| compound | space group | experiment | method | Poisson's ratio (Hill average) | longitudinal speed of sound in a polycrystal [km/s] | transverse speed of sound in a polycrystal [km/s] | elastic Debye temperature [K] |
|---|---|---|---|---|---|---|---|
| gold diantimonide | #205 | Debye temperature = 152 K (from 197Au recoil-free fraction, Mössbauer recoil-free fraction) | GGA-PBEsol | 0.352 | 3.570 | 1.707 | 196.1 |
| B2 RuTi | #221 | - | PET-OMAD-S (machine-learned potential) | 0.286 | 6.260 | 3.429 | 471.1 |